{"formula": "magnesium oxide (MgO)", "case": "complex of a substitutional Na impurity at the Mg site and a vacancy on the Mg sublattice (NaMg–VMg), charge -1, spin 1, about C2v symmetry, nucleus: Mg with 6 O at 2.04 to 2.15 Å, 2.15 Å from the atom with the most spin, mean of 4 alike", "xc": "DD-PBE0 on HSE06 geometries", "magnesium-25 quadrupole coupling constant eQV_zz/h [MHz]": 4.80, "Voronoi atomic spin population ρ [electrons]": -0.005}